Calculated properties

rev-vdW-DF2//r2SCAN+rVV10 gives the reaction O-InMe2* → O-In(CH2)* + CH4 (hydrogen transfer between ligands; following O-H* + InMe3 → O-InMe2* + CH4; the grafted In is bonded to one O and one OH of the surface) on hydroxylated bixbyite In2O3(111) with 3.4 bridging OH/nm² (surface supercell of 1.78 nm²) (remark: not checked against measurements; charge probably enters the slab's conduction band, so it's sensitive to the k-mesh and method) a ΔE_rxn (separated products) of 1.45 eV, a reaction energy with products still adsorbed of 1.33 eV and a desorption energy of the gaseous product of 0.12 eV.

optB88-vdW//rev-vdW-DF2 predicts that dissociation of adsorbed Si2H6 into 2 adsorbed SiH3 on Mo(321) at an I precoverage of 6.3 nm⁻² (A = 1.11 nm²) (remark: not checked against measurements; the layer rearranges into a higher form than its reference, and a lower one may exist; an adsorbate has partly split; an adsorbed state may be short-lived; it may split as it lands) has a ΔE_rxn (species adsorbed separately) of -1.48 eV.

rev-vdW-DF2 gives SiF2CH3* → SiFCH3* + F* on the Si-terminated Mo5Si3(110) surface (remark: not checked against measurements) a ΔE_rxn (species adsorbed separately) of 0.13 eV.

optB88-vdW//rev-vdW-DF2 predicts that the reaction Ru(C6H6)(chd)* → Ru(cyclo[CH2CHCHCHCHCH])(C6H6)* + H* on Al/Ru-terminated RuAl(110) (chd: 1,3-cyclohexadiene) (remark: this method puts whole depositions too far uphill; an adsorbate's ring lies on the surface, and has nearly left its metal) has a ΔE_rxn (species adsorbed separately) of -1.71 eV.

rev-vdW-DF2 predicts that the reaction CH3C(O)CHCHCHCH* → CH2C(O)CHCHCHCH* + H* on Pt(111) (remark: not checked against measurements) has a ΔE_rxn (species adsorbed separately) of -0.10 eV.

rev-vdW-DF2 on r2SCAN+rVV10 geometries gives the reaction Si-O + HBr → Si-Br + H-O of one molecule with one Si-O bond in amorphous SiOCN with 11% H (modelled as Si40O40N18C10H14) (mean over 3 typical bonds) (remark: the same calculation in r2SCAN+rVV10 missed its lab check on reaction energies; the glass is a bond-switching model; many such bonds gave no path; at some sites the attacked bond doesn't fully break) an overall reaction energy from the free gas molecule and guest-free glass to the product (negative if downhill) of 1.54 eV.

rev-vdW-DF2 gives the reaction Al(acac)Cl* → Al(acac)* + Cl* on Al-terminated Ni2Al3(10-11) (acac: acetylacetonate) (remark: this method puts whole depositions too far uphill) a ΔE_rxn (species adsorbed separately) of 0.22 eV.

rev-vdW-DF2//r2SCAN+rVV10 gives the reaction TiCl4 → TiCl3* + Cl* (dissociative adsorption) on bare GaN(10-10) (simulation cell of area 0.99 nm²) (remark: not checked against measurements; other bonds change too) an energy of reaction from isolated reactants to product of -3.07 eV.

rev-vdW-DF2//r2SCAN+rVV10 gives the reaction H* + H* → H2(g) (recombinative desorption) at two bonded surface atoms (In-H and N-H) on otherwise clean (10-10)-oriented GaN surface (surface supercell of 1.32 nm²) (remark: not checked against measurements) a ΔE_rxn (separated products) of 2.05 eV.

HSE06-D3(BJ)//r2SCAN+rVV10 gives the reaction N-H* + MgCp2 → N-Mg(C5H5)* + CpH (first ligand exchange) on α-cristobalite SiO2(101) with 4.9 NH2 per nm² (1.63 nm² cell) (remark: not checked against measurements; the surface is metastable, as it has a lower form) a final-state energy with the by-product desorbed, referenced to the isolated reactants of -0.27 eV, an energy of the adsorbed products relative to the separated reactants, prior to desorption of -0.56 eV and a desorption energy of the gas-phase product of 0.30 eV.

rev-vdW-DF2 predicts that the elementary step SiH2I2* → SiH2I* + I* on the EtCp-precovered (3.4 per nm²) Si-terminated CoSi2(111) surface (A = 1.49 nm²) (remark: not checked against measurements; the layer rearranges into a higher form than its reference, and a lower one may exist; the layer has a lower arrangement that the search missed) has a ΔE_rxn (species adsorbed separately) of -0.76 eV.

optB88-vdW//rev-vdW-DF2 gives the cleavage of CH3CH2CH2CH* into CH3CH2CH2C* and H* on the Al/Cu-terminated (101) surface of θ-phase CuAl2 (remark: not checked against measurements) a ΔE_rxn (species adsorbed separately) of 0.40 eV.

rev-vdW-DF2 predicts that the reaction cyclo[C(CH3)(NCH3)N(CH3)SiH]* → SiHN(C(CH3)(NCH3))(CH3)* on Ni/Si-terminated NiSi(010) (axes b < a < c) (remark: not checked against measurements) has a ΔE_rxn (species adsorbed separately) of -0.63 eV.

optB88-vdW//rev-vdW-DF2 predicts that CH3CH2CH2CH3(ads) → CH3CH2CH2CH2(ads) + H(ads) on the Rh(100) surface (remark: not checked against measurements) has a ΔE_rxn (species adsorbed separately) of 0.04 eV.

HSE06-D3(BJ)//r2SCAN+rVV10 with a ωB97M-V cluster correction predicts that the etch step (*Ge)GeBr3 + HBr(g) → *GeH + GeBr4(g) (HBr breaking the last Ge-Ge back bond; once the site has reacted with 2 Br2) on (2×1)-reconstructed Ge(100) surface with each dimer atom capped by a single Br (in-plane cell area of 1.28 nm²) (remark: not checked against measurements; includes the strain of a crowded layer; may include the relief of strain in an etched pit; other bonds change too) has a ΣE(isolated products) − ΣE(isolated reactants) of -2.13 eV, a ΔE (separated reactants → adsorbed products) of -2.52 eV and a desorption energy of the gas-phase product of 0.39 eV.

rev-vdW-DF2//r2SCAN+rVV10 gives the reaction N-SiHCl2* + NH2 → N-SiCl2(NH2)* + H (ligand's substitution by a radical; following N-H* + SiHCl3 → N-SiHCl2* + HCl; the grafted Si is bonded to one NH of the surface) on β-Si3N4(0001) with 6.0 NH2 and 6.0 NH per nm² (1.50 nm² cell) (remark: not checked against measurements) an energy change on going from the separated reactants to the separated products of -0.74 eV.

rev-vdW-DF2 predicts that the dissociation of adsorbed COH into adsorbed OH and adsorbed carbon on the Si-terminated ZrSi2(021) surface (axis setting c < a < b) (remark: not checked against measurements) has a ΔE_rxn (species adsorbed separately) of -2.03 eV.

r2SCAN+rVV10 predicts that the reaction La-O + HCl → La-Cl + H-O of one molecule with one La-O bond in La2O3 glass (one typical reaction site, bond length 2.46 Å, first shell of the attacked La: 7 O, of the leaving O: 4 La at 104°, 106° and 135° to the bond) (remark: this method missed its lab check on reaction energies; a learned potential made the glass; other bonds change too; the search is unsure in glasses with a metal; the molecule falls apart with no barrier; the attacked bond doesn't fully break; includes a lasting rearrangement of the glass) has an overall reaction energy from the free gas molecule and guest-free glass to the product (negative if downhill) of -1.46 eV.

RPBE//r2SCAN+rVV10 gives the reaction AlCl3 → AlCl2* + Cl* (dissociative adsorption) on bare Ta(110) surface (surface supercell of 1.23 nm²) (remark: not checked against measurements; other bonds change too) an energy of the product relative to the separated reactants of -2.78 eV.

r2SCAN+rVV10//rev-vdW-DF2 predicts that the reaction Mo(cyclo[CCHCHCHCH])(Cp)* → Mo(Cp)* + cyclo[CCHCHCHCH]* on Mo/Si-terminated tetragonal MoSi2(110) (remark: this method puts whole depositions too far uphill; an adsorbate's ring lies on the surface, and has nearly left its metal) has a ΔE_rxn (species adsorbed separately) of 0.25 eV.

optB88-vdW//rev-vdW-DF2 predicts that the reaction CH3OH* → CH3* + OH* on Ru(10-15) precovered with 8.9 CO per nm² (1.35 nm² cell) (remark: not checked against measurements; the layer rearranges into a higher form than its reference, and a lower one may exist; the search may have missed a lower arrangement of the layer) has a ΔE_rxn (species adsorbed separately) of -0.29 eV.

rev-vdW-DF2//r2SCAN+rVV10 gives the etch step (*Ge)(*GeBr)(*Si)SiBr → (*Ge)(*Si)SiBr2 + *Ge (Br moving from its neighbour; once the site has reacted with 1 Br2) on clean Si0.5Ge0.5(100) p(2×2) with asymmetric dimers (in-plane cell area of 1.22 nm²) (remark: not checked against measurements; one random arrangement of the alloy; other bonds change too) a reaction energy (to the product, at the best site found) of 2.05 eV.

HSE06-D3(BJ)//r2SCAN+rVV10 predicts that the etch step *ZnF + HCl(g) → *ZnF-Cl + H (on 1 F), where Cl is shared with Zn (HCl splitting its H-Cl bond) on fluorinated wurtzite ZnO(0001) with 5.6 bridging F per nm² (initial Zn coordination: O at 1.93, O at 1.93, O at 1.94, F at 2.07 Å, lateral cell area 1.08 nm²) (remark: not checked against measurements; the polar slab has an unscreened field) has an E(product) − E(separated reactants) of -1.20 eV.

r2SCAN+rVV10 predicts that the reaction F* + H* → HF(g) (recombinative desorption) at two top atoms that face each other across a trough (Si-F and Si-H) on otherwise hydrogen-covered silicon (110) surface (surface supercell of 1.25 nm²) (remark: not checked against measurements) has a ΔE_rxn (separated products) of 3.31 eV, a reaction energy with products still adsorbed of 3.24 eV and a desorption energy of the gaseous product of 0.07 eV.

rev-vdW-DF2 predicts that the reaction Zr(C2H5)CpCl2* + H* → ZrCpCl2* + C2H6* on Al-terminated D023-ZrAl3(110) (remark: this method puts whole depositions too far uphill; a bond is so stretched that an adsorbate may be little more than its pieces) has a ΔE_rxn (species adsorbed separately) of -0.69 eV.

rev-vdW-DF2 on r2SCAN+rVV10 geometries gives the reaction Si-H + HBr → Si-Br + H2 of one molecule with one Si-H bond in silicon-rich hydrogenated amorphous silicon nitride (SiN:H) with 13% H (modelled as Si52N56H16) (at one 1.48 Å bond picked as typical, with the attacked Si bonded to 1 H, 2 N and 1 Si, and the leaving H to 1 Si) (remark: the same calculation in r2SCAN+rVV10 missed its lab check on reaction energies; the glass is a bond-switching model) a reaction energy ΔE (from the isolated molecule and bare glass, byproduct released as gas, negative if favorable) of -0.10 eV.

r2SCAN+rVV10//rev-vdW-DF2 predicts that CHOH(ads) → COH(ads) + H(ads) on the Ir(100) surface (remark: not checked against measurements) has a ΔE_rxn (species adsorbed separately) of -0.71 eV.

RPBE//rev-vdW-DF2 gives the reaction cyclo[C(CHCH2)CHCHCHCH]* → cyclo[C(CCH2)CHCHCHCH]* + H* on Ru/Si-terminated CsCl-type RuSi(110) precovered with 14.4 Si per nm² (A = 0.97 nm²) (remark: not checked against measurements; the surface itself rearranges; the layer rearranges into a higher form than its reference, and a lower one may exist) a ΔE_rxn (species adsorbed separately) of 0.47 eV.

HSE06-D3(BJ)//r2SCAN+rVV10 predicts that the ligand transfer F* + AlCl(CH3)2 → Cl* + AlF(CH3)2, which hands Cl to a top Ni atom (originally bonded to 5 F) on NiF2(110) (1.20 nm² cell) (remark: not checked against measurements; the ligand ends on another atom) has a ΔE_reaction, most strongly bound state found to noninteracting products of 2.15 eV.

r2SCAN+rVV10//rev-vdW-DF2 gives the reaction Ni(iPr-dad)2* → Ni(iPr-dad)* + iPr-dad* on Ni(111) (iPr-dad: 1,4-diisopropyl-1,4-diazabutadiene) (remark: this method puts whole depositions too far uphill) a ΔE_rxn (species adsorbed separately) of -0.80 eV.

rev-vdW-DF2//r2SCAN+rVV10 predicts that the ligand transfer F* + AlCl(CH3)2 → CH3* + AlFCl(CH3), which hands CH3 to a top Sc atom (originally bonded to 5 F; already with 1 CH3 in place of as many F) on ScF3(100) at its fivefold site (1.62 nm² cell) (remark: not checked against measurements; other bonds change too) has a ΔE_rxn (separated reactants → adsorbed products, before desorption) of -0.25 eV.

r2SCAN+rVV10//rev-vdW-DF2 predicts that the reaction Ni(iPr-dad)2* → Ni(iPr-dad)* + iPr-dad* on Al-terminated NiAl(100) (iPr-dad: 1,4-diisopropyl-1,4-diazabutadiene) (remark: this method puts whole depositions too far uphill) has a ΔE_rxn (species adsorbed separately) of -4.19 eV.